Calculated properties

formula	symmetry	case	theory	remark	result	lab value
Ge2PtS2Te2	C2/m	2D form, 1 layer thick	r2SCAN	doubtful: it includes the strain energy of another functional's geometry	formation energy per atom -0.28 eV/atom	-
IrNiSn4	P4/mmm	-	r2SCAN	-	length of lattice vector a 4.456 Å; cell parameter along the c axis 6.266 Å; density ρ 9.688 g/cc; average nearest-neighbor distance ⟨dNN⟩ 2.709 Å; smallest interatomic separation 2.702 Å	-
CaSc4Ga5	P4/mmm	(110) surface, 7.1 Å film	PBEsol	doubtful	DOS within ~0.2 eV of EF 0.849 states/eV per atom	-
MgSiO3 post-perovskite	-	Cr_Si defect, substituted fraction x = 1/12	rMS-RPBEl	-	total spin moment per cell 2 μB; largest atomic spin magnetic moment 2.003 μB	-
Ca2Ni4ZnP3	P-4m2	neutral Vac_Ni defect (site 2 of 3), periodic cell with 30 atoms	OFR2	-	DOS within ~0.4 eV of EF 0.515 states/eV per atom	-
Li3Ta3O8N	P1	two widely spaced dopants	AM05	-	calculated energy of the lowest unoccupied state relative to the highest occupied state 0.980 eV	-
cubic perovskite BaZrO3	-	Na_Zr defect, substituted fraction x = 1/8	r2SCAN	doubtful: the moment doesn't fit the electron count, so bands are partly filled on this k-mesh	calculated largest energy gap near the Fermi level 3.573 eV; calculated energy of the lowest unoccupied state relative to the highest occupied state 0.000 eV	undoped BaZrO3 (cubic perovskite, Pm-3m): band gap = 5.3 eV
Cu2HgSnSSe3	Cm	Bi substituting for Se (site 1 of 2), 1 in 12	vdW-DF3-opt1	-	calculated energy of the lowest unoccupied state relative to the highest occupied state 0.000 eV	-